Relaxed structures from a DFT study of interstitial H near the interface of HfO2 on GaAs(110)

They can include metastable forms and reference structures, such as a clean host or a free molecule. Learned potentials proposed many of the starting structures, and made any amorphous part.

A periodic cell (As48Ga48H5Hf39O78, net moment 1 μB), relaxed in r2SCAN:
218
Lattice="11.3358 0 0 0 12.0234 0 -0.0142 0.5917 27.5038" pbc="T T T"
Ga 8.204 2.268 0.105
As 1.247 0.108 0.302
As 6.895 4.372 0.284
Ga 2.832 2.045 0.432
As 1.328 4.042 0.426
Ga 8.693 10.377 0.483
Ga 8.497 6.165 0.627
As 7.337 8.323 0.648
Ga 2.657 10.155 0.576
As 1.29 8.08 0.718
Ga 2.629 6.03 0.8
Ga 5.856 0.188 2.199
As 9.805 2.17 2.193
Ga 0.017 0.23 2.402
As 4.305 2.115 2.407
Ga 11.292 4.079 2.434
Ga 5.655 4.178 2.41
As 4.309 10.248 2.372
As 4.321 6.213 2.502
Ga 5.695 8.247 2.497
As 9.944 6.14 2.562
As 9.958 10.252 2.556
Ga 11.25 8.201 2.696
Ga 8.528 2.17 4.319
As 1.429 0.206 4.428
As 7.087 0.181 4.356
Ga 2.933 2.133 4.437
As 1.482 4.121 4.354
As 7.07 4.146 4.419
Ga 2.865 10.233 4.404
Ga 2.846 6.177 4.488
Ga 8.445 6.161 4.492
As 7.093 8.21 4.494
Ga 8.498 10.229 4.511
As 1.46 8.205 4.553
As 9.964 2.247 6.341
Ga 5.691 0.173 6.376
Ga 5.68 4.172 6.449
Ga 0.105 4.291 6.401
H 1.137 5.807 6.384
As 4.25 10.209 6.432
Ga 0.016 0.222 6.455
As 4.274 2.166 6.477
As 4.272 6.179 6.49
As 9.873 6.216 6.473
Ga 0.003 8.2 6.531
Ga 5.665 8.202 6.48
As 9.947 10.225 6.491
Ga 8.529 2.198 8.346
As 1.478 4.16 8.441
Ga 2.83 10.203 8.449
As 7.123 12.198 8.365
Ga 2.86 2.138 8.485
As 7.081 4.179 8.458
Ga 2.867 6.18 8.514
Ga 8.479 6.195 8.487
As 1.442 8.174 8.514
As 7.083 8.218 8.482
Ga 8.544 10.198 8.502
As 1.406 12.196 8.492
As 9.969 2.201 10.342
Ga 5.684 12.193 10.346
Ga 0.049 4.196 10.398
As 4.247 2.152 10.498
Ga 5.628 4.18 10.453
As 4.267 6.215 10.538
As 9.927 6.177 10.461
Ga 0.053 8.146 10.536
Ga 5.645 8.245 10.47
As 4.198 10.225 10.472
As 9.994 10.162 10.514
Ga 0.021 12.21 10.548
As 7.276 12.184 12.218
Ga 8.492 2.277 12.26
As 1.523 4.174 12.35
As 7.03 4.195 12.446
Ga 8.383 6.217 12.37
As 7.025 8.235 12.469
Ga 8.571 10.125 12.506
Ga 2.738 10.214 12.499
Ga 2.906 2.131 12.592
As 1.455 8.118 12.575
As 1.362 12.234 12.645
Ga 2.972 6.149 12.663
Ga 5.667 12.107 13.939
As 10.012 2.336 14.212
Ga 11.319 4.495 14.164
As 9.67 6.243 14.418
Ga 11.177 8.198 14.422
As 4.151 10.233 14.418
Ga 5.691 4.165 14.53
Ga 5.648 8.253 14.522
As 4.338 2.07 14.576
Ga 11.122 12.227 14.633
As 9.791 10.194 14.687
As 4.3 6.188 14.766
H 8.958 2.392 15.297
O 1.161 5.054 15.437
O 6.489 11.69 15.597
H 6.594 8.486 15.742
O 7.023 4.134 15.958
O 0.403 8.023 16.321
O 0.08 0.727 16.518
Hf 4.368 11.94 16.622
Hf 8.327 5.625 16.739
Hf 1.56 6.261 16.832
O 8.66 7.904 17.217
O 9.065 3.831 17.312
Hf 10.24 9.075 17.333
O 6.528 6.311 17.433
Hf 7.233 11.624 17.385
O 3.081 1.201 17.476
O 5.854 1.207 17.47
O 2.731 10.762 17.482
Hf 10.389 2.342 17.647
Hf 6.923 2.878 17.621
O 3.233 7.502 17.633
O 8.529 1.323 17.692
O 2.885 4.93 17.72
O 5.374 10.523 17.778
O 8.979 10.669 17.818
O 5.091 3.794 17.851
O 0.226 5.54 18.049
Hf 4.635 5.955 18.011
Hf 1.294 12.2 18.063
O 1.08 2.477 18.206
Hf 3.209 3.032 18.386
Hf 3.704 9.307 18.479
O 8.713 5.963 18.749
O 0.068 10.431 18.678
Hf 7.419 7.584 18.931
O 10.809 0.947 19.137
O 10.63 7.949 19.056
O 5.277 7.773 19.234
O 7.248 11.806 19.493
Hf 10.544 5.943 19.646
Hf 9.322 11.707 19.606
O 7.156 3.233 19.659
O 10.417 3.474 19.679
O 2.152 9.078 19.865
O 7.696 9.29 19.887
O 1.929 0.681 19.991
O 4.343 2.149 20.043
O 4.916 5.239 19.982
O 2.254 3.755 20.058
O 4.201 10.379 20.221
Hf 0.718 2.419 20.44
Hf 0.163 9.165 20.375
Hf 6.277 10.49 20.649
O 7.249 6.832 20.83
Hf 8.777 3.402 20.933
O 8.928 1.261 20.978
Hf 5.528 3.46 20.969
O 0.669 6.395 21.043
O 10.131 10.612 21.09
Hf 3.49 0.594 21.244
O 9.408 5.293 21.234
Hf 5.258 6.803 21.265
O 3.286 7.073 21.451
Hf 2.264 5.172 21.559
O 5.423 12.112 21.62
O 10.043 8.044 21.686
Hf 3.123 9.17 21.743
O 5.29 8.834 21.88
O 0.16 1.286 22.09
O 0.886 3.704 22.116
O 7.216 4.343 22.121
O 4.106 4.286 22.246
O 1.138 8.926 22.237
O 7.533 10.86 22.343
O 2.89 1.873 22.586
Hf 8.177 6.268 22.582
O 3.054 11.065 22.575
O 5.93 2.32 22.711
Hf 9.194 9.58 22.743
Hf 9.663 0.897 22.868
O 9.321 2.996 22.858
Hf 0.2 7.253 23.066
O 5.869 6.508 23.185
O 7.741 8.271 23.343
O 1.777 5.895 23.382
Hf 6.257 12.275 23.412
O 9.991 6.057 23.621
Hf 0.938 2.425 23.75
O 10.029 11.145 23.804
Hf 5.8 8.653 23.917
O 3.533 8.817 23.94
Hf 4.221 3.046 23.963
Hf 7.595 3.187 24.01
O 7.909 1.141 24.054
O 10.253 8.603 24.186
O 5.535 10.605 24.308
O 4.587 0.962 24.495
O 7.809 5.329 24.485
O 10.707 1.453 24.619
Hf 3.409 11.392 24.564
O 1.716 12.451 24.671
O 2.422 3.22 24.838
O 4.005 5.047 24.788
O 0.178 4.226 24.896
O 5.918 3.534 25.02
Hf 5.816 5.686 25.202
O 0.883 7.28 25.17
Hf 2.031 5.257 25.29
O 0.961 9.88 25.329
Hf 9.812 5.092 25.381
Hf 11.301 11.676 25.402
O 5.684 7.625 25.569
Hf 2.553 8.541 25.667
O 8.812 3.374 25.786
Hf 10.732 8.579 26.09
O 3.418 10.317 26.314
O 3.114 6.773 26.424
O 9.739 6.788 26.57
O 10.011 10.434 26.604
H 3.877 2.619 26.785
H 6.418 8.892 26.96
As 7.033 0.702 27.494

A periodic cell (As48Ga48H5Hf39O78, charge -1), relaxed in r2SCAN:
218
Lattice="11.3358 0 0 0 12.0234 0 -0.0142 0.5917 27.5038" pbc="T T T"
Ga 8.195 2.276 0.12
As 1.246 0.113 0.298
As 6.891 4.383 0.288
Ga 2.826 2.061 0.436
As 1.329 4.066 0.419
Ga 8.673 10.386 0.477
Ga 8.492 6.18 0.627
As 7.327 8.331 0.648
Ga 2.652 10.157 0.585
As 1.302 8.07 0.704
Ga 2.689 6.027 0.846
Ga 5.834 0.192 2.182
As 9.795 2.171 2.187
Ga 0.014 0.235 2.398
As 4.308 2.137 2.398
Ga 11.282 4.082 2.42
Ga 5.598 4.26 2.407
As 4.324 10.236 2.357
Ga 5.639 8.162 2.476
As 9.941 10.27 2.542
As 9.937 6.146 2.561
As 4.203 6.214 2.687
Ga 11.229 8.218 2.66
As 7.067 0.174 4.339
Ga 8.503 2.162 4.311
As 1.426 0.219 4.426
Ga 2.922 2.148 4.419
As 1.419 4.069 4.356
As 7.068 4.148 4.395
Ga 2.877 10.271 4.375
Ga 8.449 6.161 4.511
As 7.09 8.207 4.462
As 1.42 8.316 4.507
Ga 8.485 10.225 4.504
Ga 2.424 6.179 5.068
Ga 5.675 0.177 6.366
Ga 11.33 0.197 6.448
As 9.911 2.191 6.35
Ga 0.044 4.19 6.384
Ga 5.709 4.159 6.439
H 1.447 6.137 6.383
As 4.247 10.207 6.422
As 4.266 2.176 6.468
As 4.363 6.187 6.544
As 9.922 6.186 6.458
Ga 0.015 8.203 6.506
Ga 5.699 8.222 6.467
As 9.923 10.21 6.498
Ga 8.509 2.17 8.36
As 1.463 4.172 8.395
Ga 2.827 10.204 8.443
As 7.095 12.185 8.373
Ga 2.841 2.158 8.475
As 7.095 4.17 8.463
Ga 2.885 6.18 8.5
Ga 8.505 6.187 8.451
As 1.45 8.177 8.505
As 7.1 8.213 8.482
Ga 8.535 10.201 8.508
As 1.405 12.198 8.482
As 9.974 2.197 10.343
Ga 5.667 12.189 10.349
Ga 0.068 4.19 10.371
Ga 5.629 4.181 10.448
As 9.936 6.171 10.449
As 4.24 2.155 10.491
Ga 0.063 8.143 10.522
Ga 5.648 8.229 10.462
As 4.198 10.214 10.47
As 10 10.161 10.515
Ga 0.027 12.206 10.54
As 4.259 6.208 10.558
As 7.276 12.181 12.215
Ga 8.498 2.272 12.259
As 1.522 4.172 12.347
As 7.036 4.19 12.444
Ga 8.394 6.212 12.357
As 7.03 8.229 12.466
Ga 8.575 10.121 12.501
Ga 2.743 10.205 12.496
Ga 2.91 2.132 12.587
As 1.457 8.111 12.577
As 1.371 12.229 12.643
Ga 2.979 6.143 12.677
Ga 5.673 12.103 13.939
As 10.017 2.329 14.216
Ga 11.323 4.491 14.161
As 9.671 6.239 14.417
Ga 11.18 8.194 14.421
As 4.157 10.228 14.42
Ga 5.701 4.16 14.528
Ga 5.657 8.248 14.522
As 4.343 2.065 14.575
Ga 11.134 12.222 14.628
As 9.796 10.191 14.69
As 4.31 6.181 14.784
H 8.964 2.374 15.305
O 1.159 5.046 15.443
O 6.497 11.689 15.598
H 6.602 8.486 15.742
O 7.031 4.128 15.96
O 0.406 8.018 16.324
O 0.086 0.722 16.52
Hf 4.371 11.939 16.619
Hf 8.334 5.621 16.739
Hf 1.562 6.258 16.834
O 8.665 7.904 17.219
O 9.074 3.828 17.313
Hf 10.244 9.075 17.332
O 6.535 6.307 17.433
Hf 7.236 11.62 17.387
O 3.086 1.198 17.478
O 5.858 1.204 17.472
O 2.736 10.76 17.483
Hf 10.395 2.337 17.646
Hf 6.927 2.876 17.623
O 3.232 7.5 17.636
O 8.533 1.32 17.696
O 2.887 4.928 17.726
O 5.093 3.79 17.847
O 5.378 10.521 17.775
O 8.983 10.668 17.822
Hf 4.638 5.955 18.005
O 0.231 5.539 18.055
Hf 1.299 12.196 18.065
O 1.084 2.476 18.207
Hf 3.214 3.03 18.39
Hf 3.709 9.305 18.481
O 8.717 5.96 18.75
O 0.076 10.427 18.676
Hf 7.422 7.58 18.932
O 10.813 0.944 19.138
O 10.633 7.948 19.058
O 5.281 7.77 19.228
O 7.249 11.804 19.496
Hf 9.324 11.707 19.61
O 7.16 3.232 19.66
O 10.421 3.472 19.681
Hf 10.548 5.943 19.65
O 2.157 9.078 19.866
O 7.697 9.288 19.884
O 1.934 0.68 19.991
O 4.35 2.148 20.042
O 4.927 5.237 19.977
O 2.259 3.752 20.061
O 4.209 10.374 20.221
Hf 0.722 2.418 20.443
Hf 0.167 9.162 20.377
Hf 6.282 10.486 20.656
O 7.253 6.832 20.831
Hf 8.78 3.403 20.936
O 8.93 1.26 20.978
Hf 5.533 3.46 20.973
O 0.674 6.396 21.042
O 10.135 10.61 21.09
Hf 3.493 0.597 21.248
O 9.41 5.294 21.236
Hf 5.262 6.796 21.269
O 3.29 7.071 21.448
Hf 2.264 5.172 21.564
O 5.425 12.108 21.622
O 10.048 8.045 21.688
Hf 3.128 9.169 21.748
O 5.295 8.829 21.878
O 0.162 1.287 22.09
O 0.882 3.707 22.113
O 7.22 4.343 22.122
O 4.112 4.293 22.245
O 1.143 8.923 22.236
O 7.538 10.86 22.344
O 2.891 1.882 22.579
Hf 8.178 6.27 22.589
O 3.052 11.065 22.571
O 5.928 2.32 22.709
Hf 9.201 9.578 22.75
Hf 9.666 0.895 22.871
O 9.325 2.995 22.857
Hf 0.204 7.253 23.076
O 5.875 6.507 23.184
O 7.744 8.272 23.345
O 1.78 5.892 23.384
Hf 6.256 12.277 23.416
O 9.993 6.059 23.625
Hf 0.935 2.432 23.754
O 10.031 11.146 23.804
Hf 5.798 8.649 23.919
O 3.535 8.819 23.941
Hf 4.224 3.048 23.966
Hf 7.605 3.189 24.021
O 7.911 1.141 24.051
O 10.263 8.605 24.188
O 5.537 10.604 24.304
O 4.583 0.959 24.489
O 7.811 5.333 24.488
O 10.707 1.453 24.618
Hf 3.402 11.387 24.566
O 1.719 12.46 24.665
O 2.423 3.225 24.831
O 4.013 5.043 24.793
O 0.179 4.227 24.891
O 5.923 3.529 25.019
Hf 5.822 5.683 25.222
O 0.892 7.284 25.165
Hf 2.038 5.263 25.303
O 0.969 9.89 25.32
Hf 9.818 5.095 25.391
Hf 11.307 11.678 25.41
O 5.683 7.623 25.567
Hf 2.558 8.538 25.684
O 8.816 3.377 25.782
Hf 10.74 8.586 26.101
O 3.424 10.321 26.313
O 3.124 6.771 26.424
O 9.746 6.798 26.566
O 10.013 10.439 26.6
H 3.863 2.625 26.778
H 6.431 8.903 26.943
As 7.02 0.715 27.477

A periodic cell (As48Ga48H5Hf39O78, net moment 1 μB), relaxed in r2SCAN:
218
Lattice="11.3358 0 0 0 12.0234 0 -0.0142 0.5917 27.5038" pbc="T T T"
Ga 8.187 2.272 0.106
As 1.248 0.107 0.301
As 6.876 4.379 0.293
Ga 2.831 2.048 0.435
As 1.323 4.04 0.427
Ga 8.675 10.375 0.477
Ga 8.487 6.167 0.628
Ga 2.654 10.153 0.576
As 1.288 8.079 0.715
As 7.316 8.318 0.659
Ga 2.622 6.027 0.819
Ga 5.847 0.184 2.195
As 9.794 2.166 2.187
Ga 0.014 0.231 2.396
As 4.301 2.115 2.412
Ga 11.281 4.074 2.428
Ga 5.641 4.186 2.428
As 4.311 10.243 2.368
Ga 5.678 8.224 2.519
As 9.946 10.261 2.547
As 9.941 6.139 2.558
As 4.275 6.202 2.57
Ga 11.232 8.209 2.677
Ga 8.513 2.153 4.308
As 1.421 0.217 4.428
As 7.075 0.17 4.35
Ga 2.929 2.142 4.439
As 1.436 4.098 4.373
As 7.083 4.146 4.419
Ga 2.877 10.265 4.395
Ga 8.473 6.156 4.511
As 7.11 8.201 4.494
As 1.446 8.267 4.526
Ga 8.498 10.228 4.508
Ga 2.767 6.188 4.607
H 1.746 6.076 6.091
As 9.92 2.179 6.346
Ga 5.689 0.176 6.377
Ga 0.034 4.168 6.39
As 4.254 10.213 6.43
Ga 0.014 0.191 6.46
As 4.274 2.171 6.477
Ga 5.707 4.155 6.451
As 4.344 6.191 6.521
As 9.945 6.18 6.462
Ga 0.022 8.201 6.522
Ga 5.702 8.23 6.485
As 9.941 10.204 6.495
Ga 8.517 2.179 8.365
As 1.466 4.189 8.382
As 7.113 12.186 8.373
As 1.412 0.181 8.491
Ga 2.848 2.166 8.478
As 7.101 4.18 8.463
Ga 2.887 6.191 8.506
Ga 8.52 6.189 8.461
As 1.456 8.181 8.507
As 7.108 8.209 8.488
Ga 2.837 10.212 8.451
Ga 8.549 10.197 8.512
As 9.982 2.204 10.341
Ga 0.07 4.201 10.369
Ga 5.676 12.192 10.35
As 4.244 2.158 10.489
Ga 5.634 4.181 10.452
As 4.267 6.21 10.544
As 9.938 6.176 10.456
Ga 0.063 8.145 10.53
Ga 5.653 8.236 10.467
As 4.204 10.219 10.473
As 10.005 10.163 10.517
Ga 0.029 12.211 10.548
As 7.28 12.188 12.215
Ga 8.502 2.279 12.258
As 1.525 4.174 12.338
As 7.037 4.194 12.444
Ga 8.391 6.216 12.364
As 7.031 8.234 12.467
Ga 8.575 10.127 12.503
Ga 2.743 10.211 12.5
Ga 2.911 2.135 12.589
As 1.459 8.117 12.575
As 1.371 12.234 12.645
Ga 2.975 6.147 12.669
Ga 5.673 12.108 13.939
As 10.02 2.337 14.212
Ga 11.324 4.498 14.156
As 9.671 6.242 14.416
Ga 11.177 8.198 14.421
As 4.159 10.232 14.417
Ga 5.697 4.165 14.529
Ga 5.655 8.252 14.521
As 4.342 2.07 14.573
Ga 11.127 12.227 14.632
As 9.793 10.194 14.686
As 4.307 6.187 14.769
H 8.966 2.391 15.298
O 1.166 5.06 15.428
O 6.492 11.692 15.597
H 6.602 8.486 15.74
O 7.024 4.133 15.958
O 0.403 8.024 16.32
O 0.079 0.726 16.519
Hf 4.368 11.941 16.621
Hf 8.328 5.625 16.739
Hf 1.559 6.262 16.831
O 8.661 7.903 17.217
O 9.065 3.831 17.313
Hf 10.24 9.075 17.333
O 6.528 6.31 17.433
Hf 7.233 11.624 17.386
O 3.08 1.201 17.476
O 5.853 1.207 17.471
O 2.731 10.763 17.481
Hf 10.388 2.341 17.646
Hf 6.922 2.878 17.622
O 3.231 7.502 17.632
O 8.529 1.323 17.692
O 2.883 4.93 17.72
O 5.373 10.523 17.778
O 8.978 10.668 17.819
O 5.089 3.794 17.851
O 0.222 5.538 18.044
Hf 4.633 5.955 18.009
Hf 1.294 12.2 18.064
O 1.079 2.477 18.207
Hf 3.207 3.033 18.387
Hf 3.703 9.307 18.479
O 8.711 5.963 18.75
O 0.068 10.431 18.678
Hf 7.418 7.584 18.931
O 10.808 0.947 19.137
O 10.63 7.947 19.056
O 5.275 7.772 19.233
O 7.247 11.807 19.494
Hf 10.543 5.94 19.645
Hf 9.322 11.707 19.607
O 7.155 3.233 19.661
O 10.416 3.475 19.681
O 2.151 9.078 19.865
O 7.693 9.289 19.887
O 1.927 0.681 19.992
O 4.341 2.149 20.044
O 4.914 5.239 19.982
O 2.251 3.755 20.059
O 4.199 10.379 20.221
Hf 0.716 2.418 20.442
Hf 0.161 9.163 20.375
Hf 6.275 10.491 20.65
O 7.247 6.832 20.83
Hf 8.775 3.402 20.934
O 8.927 1.261 20.979
Hf 5.526 3.461 20.969
O 0.667 6.394 21.043
O 10.128 10.611 21.09
Hf 3.487 0.595 21.245
O 9.405 5.293 21.235
Hf 5.255 6.803 21.264
O 3.283 7.072 21.452
Hf 2.261 5.171 21.561
O 5.421 12.112 21.62
O 10.04 8.044 21.686
Hf 3.12 9.17 21.744
O 5.287 8.834 21.88
O 0.157 1.286 22.092
O 0.883 3.704 22.118
O 7.214 4.343 22.122
O 4.103 4.286 22.247
O 1.136 8.925 22.237
O 7.531 10.86 22.345
O 2.886 1.874 22.587
Hf 8.175 6.269 22.583
O 3.051 11.064 22.575
O 5.927 2.321 22.713
Hf 9.192 9.58 22.744
Hf 9.66 0.898 22.871
O 9.318 2.997 22.861
Hf 0.197 7.252 23.067
O 5.865 6.509 23.185
O 7.739 8.271 23.344
O 1.773 5.893 23.384
Hf 6.253 12.276 23.413
O 9.988 6.057 23.623
Hf 0.934 2.425 23.752
O 10.026 11.145 23.805
Hf 5.797 8.653 23.917
O 3.529 8.816 23.941
Hf 4.216 3.047 23.964
Hf 7.589 3.188 24.01
O 7.905 1.142 24.056
O 10.252 8.603 24.186
O 5.531 10.605 24.309
O 4.582 0.961 24.495
O 7.805 5.33 24.486
O 10.704 1.452 24.622
Hf 3.404 11.39 24.564
O 1.712 12.45 24.671
O 2.418 3.22 24.84
O 3.999 5.05 24.79
O 0.174 4.226 24.898
O 5.912 3.536 25.021
Hf 5.811 5.688 25.203
O 0.882 7.278 25.171
Hf 2.027 5.258 25.294
O 0.958 9.88 25.332
Hf 9.808 5.092 25.383
Hf 11.297 11.674 25.403
O 5.677 7.627 25.568
Hf 2.552 8.538 25.67
O 8.803 3.378 25.792
Hf 10.729 8.578 26.091
O 3.416 10.315 26.315
O 3.11 6.772 26.438
O 9.731 6.788 26.571
O 10.001 10.43 26.604
H 3.877 2.622 26.789
H 6.399 8.88 26.97
As 7.019 0.704 27.489

A periodic cell (As48Ga48H5Hf39O78, charge -1), relaxed in r2SCAN:
218
Lattice="11.3358 0 0 0 12.0234 0 -0.0142 0.5917 27.5038" pbc="T T T"
Ga 8.189 2.265 0.104
As 1.247 0.106 0.299
As 6.866 4.354 0.264
Ga 2.825 2.049 0.43
As 1.319 4.045 0.429
Ga 8.675 10.401 0.48
Ga 8.474 6.145 0.625
As 7.333 8.323 0.641
Ga 2.645 10.142 0.576
As 1.267 8.083 0.724
Ga 2.61 6.043 0.798
Ga 5.847 0.194 2.18
As 9.808 2.174 2.178
Ga 11.312 0.207 2.382
As 4.29 2.117 2.41
Ga 11.261 4.109 2.434
Ga 5.656 4.167 2.405
As 4.322 10.248 2.35
As 4.325 6.203 2.485
As 9.955 6.178 2.51
Ga 5.708 8.241 2.506
As 9.977 10.205 2.507
Ga 0.062 8.192 2.91
As 7.09 0.177 4.335
Ga 8.522 2.161 4.29
As 1.422 0.22 4.398
Ga 2.908 2.162 4.437
As 1.447 4.145 4.378
As 7.088 4.147 4.411
Ga 8.488 6.151 4.45
Ga 8.515 10.232 4.446
Ga 2.931 10.313 4.4
Ga 2.913 6.109 4.493
As 7.121 8.2 4.492
As 1.772 8.213 4.946
H 2.759 8.246 6.235
As 9.945 2.181 6.331
Ga 0.034 0.18 6.44
Ga 5.727 0.191 6.377
Ga 0.04 4.182 6.387
As 9.924 6.172 6.444
As 4.31 10.24 6.447
As 4.288 2.171 6.463
Ga 5.721 4.157 6.458
As 4.334 6.154 6.505
Ga 5.691 8.207 6.473
As 9.934 10.206 6.464
Ga 11.31 8.189 6.588
Ga 8.557 2.183 8.364
As 1.475 4.192 8.378
Ga 2.86 10.208 8.443
As 7.145 12.202 8.375
Ga 2.859 2.166 8.458
As 7.124 4.165 8.466
Ga 2.889 6.198 8.495
Ga 8.524 6.183 8.457
As 7.117 8.204 8.475
Ga 8.557 10.194 8.493
As 1.427 12.2 8.483
As 1.459 8.185 8.557
As 10.008 2.203 10.347
Ga 5.694 12.194 10.342
Ga 0.086 4.205 10.367
Ga 5.648 4.173 10.443
As 4.251 2.155 10.48
As 4.28 6.205 10.533
As 9.948 6.175 10.457
Ga 5.667 8.234 10.455
As 4.221 10.22 10.475
As 10.012 10.159 10.511
Ga 0.044 12.202 10.539
Ga 0.077 8.142 10.56
As 7.29 12.189 12.217
Ga 8.517 2.276 12.256
As 1.541 4.173 12.337
As 7.047 4.188 12.443
Ga 8.401 6.211 12.36
As 7.042 8.23 12.462
Ga 8.584 10.127 12.495
Ga 2.761 10.206 12.499
Ga 2.924 2.13 12.58
As 1.473 8.114 12.6
As 1.384 12.226 12.643
Ga 2.993 6.145 12.665
Ga 5.684 12.107 13.94
As 10.037 2.334 14.212
Ga 0.003 4.497 14.152
As 9.68 6.237 14.416
Ga 11.187 8.194 14.43
As 4.173 10.229 14.42
Ga 5.707 4.159 14.524
Ga 5.671 8.248 14.518
As 4.349 2.066 14.572
Ga 11.14 12.22 14.627
As 9.801 10.191 14.686
As 4.323 6.182 14.77
H 8.986 2.385 15.302
O 1.178 5.064 15.426
O 6.505 11.692 15.598
H 6.617 8.483 15.737
O 7.033 4.125 15.956
O 0.405 8.023 16.331
O 0.083 0.716 16.519
Hf 4.37 11.937 16.621
Hf 8.334 5.619 16.738
Hf 1.559 6.26 16.836
O 8.662 7.899 17.215
O 9.073 3.827 17.31
Hf 10.24 9.073 17.337
O 6.531 6.303 17.426
Hf 7.235 11.619 17.39
O 3.079 1.196 17.472
O 5.851 1.201 17.474
O 2.732 10.757 17.481
Hf 10.389 2.334 17.645
Hf 6.922 2.873 17.619
O 3.229 7.497 17.63
O 8.525 1.321 17.686
O 2.882 4.927 17.723
O 5.087 3.788 17.839
O 5.374 10.519 17.773
O 8.983 10.669 17.819
O 0.218 5.534 18.042
Hf 4.635 5.951 18.001
Hf 1.294 12.192 18.064
O 1.078 2.473 18.204
Hf 3.207 3.028 18.387
Hf 3.704 9.301 18.481
O 8.71 5.956 18.747
O 0.07 10.422 18.681
Hf 7.416 7.576 18.929
O 10.806 0.939 19.135
O 10.622 7.942 19.06
O 5.275 7.766 19.224
O 7.248 11.801 19.497
Hf 10.543 5.934 19.646
Hf 9.323 11.698 19.615
O 7.156 3.228 19.654
O 10.417 3.469 19.679
O 2.152 9.073 19.865
O 7.692 9.286 19.873
O 1.929 0.678 19.987
O 4.343 2.146 20.034
O 4.926 5.235 19.97
O 2.25 3.752 20.057
O 4.206 10.367 20.218
Hf 0.717 2.414 20.443
Hf 0.161 9.151 20.382
Hf 6.279 10.481 20.655
O 7.246 6.832 20.829
Hf 8.774 3.399 20.933
O 8.927 1.256 20.975
Hf 5.527 3.457 20.967
O 0.667 6.397 21.034
O 10.13 10.6 21.093
Hf 3.488 0.594 21.243
O 9.402 5.291 21.231
Hf 5.254 6.791 21.266
O 3.283 7.067 21.447
Hf 2.251 5.172 21.562
O 5.419 12.103 21.616
O 10.039 8.041 21.697
Hf 3.122 9.165 21.749
O 5.289 8.824 21.878
O 0.155 1.283 22.087
O 0.874 3.703 22.113
O 7.213 4.34 22.115
O 4.105 4.29 22.234
O 1.137 8.918 22.236
O 7.533 10.854 22.342
O 2.882 1.881 22.568
Hf 8.171 6.268 22.585
O 3.042 11.065 22.56
O 5.921 2.315 22.699
Hf 9.195 9.57 22.763
Hf 9.659 0.892 22.871
O 9.317 2.993 22.854
Hf 0.193 7.257 23.088
O 5.865 6.503 23.181
O 7.733 8.267 23.348
O 1.768 5.891 23.382
Hf 6.248 12.272 23.412
O 9.985 6.05 23.617
Hf 0.928 2.423 23.753
O 10.025 11.145 23.802
Hf 5.785 8.646 23.922
O 3.524 8.831 23.945
O 7.902 1.139 24.047
Hf 4.213 3.042 23.954
Hf 7.594 3.186 24.012
O 10.258 8.601 24.201
O 5.534 10.601 24.304
O 4.571 0.952 24.476
O 7.8 5.328 24.483
O 10.699 1.45 24.616
Hf 3.392 11.376 24.559
O 1.713 12.455 24.655
O 2.416 3.215 24.831
O 3.999 5.038 24.777
O 0.172 4.221 24.894
O 5.91 3.524 25.006
Hf 5.806 5.676 25.211
O 0.88 7.274 25.172
Hf 2.027 5.254 25.297
O 0.962 9.888 25.317
Hf 9.806 5.091 25.383
Hf 11.299 11.669 25.407
O 5.672 7.614 25.567
Hf 2.54 8.538 25.7
O 8.805 3.371 25.775
Hf 10.735 8.58 26.131
O 3.423 10.321 26.312
O 3.116 6.758 26.415
O 9.726 6.783 26.56
O 10 10.443 26.587
H 3.871 2.628 26.783
H 6.383 8.907 26.977
As 7.002 0.717 27.465
